Simulation summary

Within r²SCAN+U, monoclinic Ca2FeO6Pt [P21/c] (remark: without scattering by electrons or spins) is found to have a κ_L along a at 300 K (BTE, r2SCAN+U) of 5.03 W/(m·K), a b-axis κ_L at 300 K from the phonon BTE with r2SCAN+U of 5.08 W/(m·K), a lattice thermal conductivity along the c axis at 300 K (BTE, r2SCAN+U) of 5.52 W/(m·K), a largest principal value of the r2SCAN+U BTE lattice thermal conductivity tensor at 300 K of 5.70 W/(m·K) and a r2SCAN+U BTE mean phonon thermal conductivity at 300 K neglecting phonon-isotope scattering of 5.29 W/(m·K).
Within G0W0@r²SCAN, Bi2Al4O9 [Pbam] is found to have a calculated difference between the direct and fundamental G0W0 band gaps without excitonic effects of 0.00 eV.
Within r²SCAN+rVV10, monoclinic Ba3P4Sn2(10-1) surface [P21/c] is found to have a surface energy per unit area of 0.56 J/m².
tetragonal MgTe5Zn4 [I-4] (temperature: 300) was studied in r²SCAN+rVV10, where its κ_L,c(300 K) from DFT (r2SCAN) + phonon BTE equals 14.10 W/(m·K).
Within r²SCAN, with independent particles, SrAlSi [P-6m2] is found to have a k (film, λ = 365 nm) of 2.15 and a 365 nm refractive index (RI) of the film of 3.26.
monoclinic Al9Fe2 [P21/c] was studied in r2SCAN (remark: the magnetic order is undecided), where its maximum local moment m_max equals 0.44 μB, its saturation magnetisation μ_0M_s equals 0.06 T, its absolute spin polarisation at the Fermi level equals 17 % and its energy advantage of parallel spin alignment over the best alternative arrangement equals 4 meV per magnetic atom.
rhombohedral Bi3LuO6 [R-3] was studied in r2SCAN, where its volume per atom equals 16.1 A^3/atom.
Within PBE0, of the electrons alone, at long wavelengths, monoclinic AlNa2O12P3Sn [Cc] is found to have a birefringence Δn of 0.014 and an optical refractive index of 1.578.
rhombohedral N4TiZr3 [R-3m] was studied in anisotropic Eliashberg theory in r²SCAN, where its anisotropic Eliashberg T_c (r2SCAN, with any spin-orbit correction) equals 13.4 K.
Within r²SCAN, from the elastic constants, monoclinic Hf2Lu2O7 [C2/m] is found to have a polycrystalline P-wave velocity V_P of 4.47 km s⁻¹, a polycrystalline shear wave velocity v_s of 1.93 km s⁻¹ and a Θ_D (elastic) of 241 K.
monoclinic B2BaS4 [Cc] was studied in HSE06, where its calculated electronic band gap equals 3.59 eV.
Ag5Zn4Al [P4/mmm] was studied in r2SCAN, where its degree of current spin polarization (negative when minority-spin dominated) equals 0.00 %, its minimum plasma frequency over all directions equals 7.61 eV, its ω_p (maximum over directions) equals 8.45 eV, its product of bulk resistivity and electron mean free path equals 10.2 10⁻¹⁶ Ω m², its ρλ along the best axis equals 9.5 10⁻¹⁶ Ω m² and its resistivity scaling figure of merit ρ_0 × λ (worst axis) equals 11.8 10⁻¹⁶ Ω m².
Within r²SCAN+rVV10, rhombohedral GeSn3Te4 [R3m] is found to have a G-modulus of 23 GPa and a Young modulus of 58 GPa.
Within r²SCAN+D4, orthorhombic HfTe5(010) surface [Cmcm] is found to have a surface energy per unit area of 0.11 J/m².
La6Rh2Ag [P-31m] was studied in r2SCAN, where its ρ equals 5.97 g/cm^3, its decomposition energy (negative if stable) equals 108 meV per atom, its cohesion energy equals 4.52 eV atom⁻¹ and its density of states at the Fermi energy equals 1.04 per eV per atom.
CrB-type CoY was studied in r2SCAN, where its K_0 equals 70 GPa.
Within r²SCAN with spin-orbit coupling, cubic AsGa8Sb7 [F-43m] is found to have an E_inv (r2SCAN, negative for inverted bands) of -0.20 eV.
Within r2SCAN, the (101) surface of CsLa2Ti2NbO10 [P4mm] is found to have a surface energy per unit area of 0.95 J/m².
Within r2SCAN, La3Ta2N6 [I4/mmm] is found to have a formation energy of -1.64 eV atom⁻¹.
Within r²SCAN+rVV10, Ge2O7Sr2Zn melilite(221) surface is found to have a surface energy per unit area of 1.20 J/m².
Within HSE06, tetragonal O4Sb2Zn [P42/mbc] is found to have a static dielectric constant ε_0 of 10.2.
Within Boltzmann equation in r²SCAN, with Ca's mass set to 10, monoclinic Al2CaO4 [P21/m] (temperature: 300, mass of: Ca, mass: 10.0) is found to have an average lattice thermal conductivity at 300 K (BTE, r2SCAN) with the atomic mass of one element changed of 25.66 W/(m·K), a largest eigenvalue of κ_lat (r2SCAN, phonon BTE, T = 300 K, one element's mass altered) of 38.73 W/(m·K), a smallest principal component of the lattice thermal conductivity tensor at 300 K from the Boltzmann transport equation with r²SCAN and a modified mass for one element of 15.29 W/(m·K), a ratio of κ_ph along the most conductive direction to that along the least conductive at 300 K with one element assigned a different mass (Boltzmann transport, r²SCAN meta-GGA) of 2.53, an isotopically pure average lattice thermal conductivity at 300 K (r2SCAN, BTE, one element's mass changed) of 25.75 W/(m·K) and a r²SCAN BTE mode-averaged phonon linewidth normalized by frequency at 300 K with mass substitution on one element of 0.81 %.
LuBiO3 [R3c] was studied in r2SCAN, where its volume per atom equals 15.3 A^3/atom.
Within r2SCAN, the (10-10) surface of Hf3Sn [P63/mmc] is found to have an E_vac − E_F of 4.09 eV.
Within r²SCAN+rVV10, the (102) surface of YSbTe [Pnma] is found to have a surface energy per unit area of 0.76 J/m².
Within HSE06 with independent particles, at long wavelengths, triclinic O8SeTe3 [P-1] (wavelength: 532) is found to have a static refractive index (HSE06, independent-particle approximation) of 2.11 and a static birefringence Δn (HSE06, IPA) of 0.067.
Within r2SCAN, orthorhombic CTi2Zr(100) surface [Cmmm] is found to have an E_vac − E_F of 4.02 eV.
tetragonal KSi [I41/acd] was studied in r2SCAN, where its calculated electronic band gap equals 1.53 eV.
Within DD-r²SCANH, ε-VO(PO4) [Cc] is found to have an energy by which the lowest direct gap exceeds the band gap with the DD-r2SCANH functional of 0.03 eV.
Within r2SCAN, cubic BaCd [Pm-3m] is found to have a G-modulus of 13 GPa and a Young modulus of 34 GPa.
Ag2InBSe4 [I-4] was studied in HSE06, where its calculated electronic band gap equals 1.56 eV.
cubic AsBi3In4 [Pm-3m] was studied in r²SCAN+rVV10, where its magnetization M equals 0.00 μB/atom.